With r²SCAN+rVV10, we obtain for C10H16O5 (P1) a ΔE$_{f}$ of -0.39 eV/atom.
With r2SCAN, we obtain for Ba$_{2}$Ir$_{5}$B$_{4}$ (#69) a reflectance (λ = 450 nm) of 41 %, a reflectance (λ = 550 nm) of 47 %, a reflectance (λ = 633 nm) of 51 % and a reflectance (λ = 650 nm) of 51 %.
With r²SCAN+U, we obtain for Bi$_{2}$CoTiO$_{6}$ (#146) a largest magnetic moment from the spin density integrated over an atomic sphere of 2.58 Bohr magnetons.
With r2SCAN, we obtain for Sc$_{6}$Mg$_{5}$Bi (#65) a zz component of the Bi electric-field-gradient tensor in its principal axis system of -5.71 ×10²¹ V/m², a (V$_{xx}$ − V$_{yy}$)/V$_{zz}$ at the Bi site of 0.14, a Bi quadrupolar coupling magnitude of 58.3 MHz and a highest pure quadrupole resonance frequency of bismuth of 9.70 MHz.
Calculations on Ca2AuAl3 (P63/mmc) with r2SCAN yield a ρλ along the worst axis of 32.6 ×10⁻¹⁶ Ω m².
With r²SCAN+rVV10 shifted to the HSE06 gap, we obtain for CsPuHBr6 (P1) a n(589 nm, E nearly ⊥ ac) of 1.94, a refractive index for 589 nm light polarised at an angle of 6° to the a-axis of 2.10 and a n(589 nm) at 6° from c of 2.29.
With r2SCAN, we obtain for Ba2SrGe6 (Immm) a Fermi-level DOS projected onto Ba 5d orbitals (per eV per Ba atom) of 0.22, a Fermi-level DOS projected onto Sr 4d orbitals (per eV per Sr atom) of 0.40, a Fermi-level DOS projected onto Ge 4s orbitals (per eV per Ge atom) of 0.006 and a Fermi-level DOS projected onto Ge 4p orbitals (per eV per Ge atom) of 0.27.
Calculations on Hf$_{5}$CN$_{4}$ (#87) with r2SCAN yield an incompressibility of 274 GPa.
With r2SCAN, we obtain for K$_{2}$GeO$_{2}$S (#12) a number of electrons in occupied 2p states per O atom of 5.1, an occupied O 2p band centre relative to the VBM of -2.14 eV, a number of electrons in occupied 3p states per S atom of 4.9 and an occupied S 3p band centre relative to the VBM of -0.88 eV.
Calculations on HfZr$_{2}$TiCu$_{2}$ (#99) with r2SCAN yield a Ti–Cu nearest-neighbor distance of 2.64 Å, a Hf–Cu nearest-neighbor distance of 2.79 Å and a Zr–Cu nearest-neighbor distance of 2.88 Å.
Calculations on Ba$_{2}$NiPdO$_{5}$ (#36) with r²SCAN+U yield a zz component of the Ni electric-field-gradient tensor in its principal axis system of 5.77 ×10²¹ V/m², a (V$_{xx}$ − V$_{yy}$)/V$_{zz}$ at the Ni site of 0.32, a Ni quadrupolar coupling magnitude of 22.6 MHz and a highest pure quadrupole resonance frequency of nickel of 11.5 MHz.
Calculations on NbRh$_{6}$Ir$_{2}$ (#12) with r2SCAN yield a ΔE$_{f}$ of -0.23 eV/atom.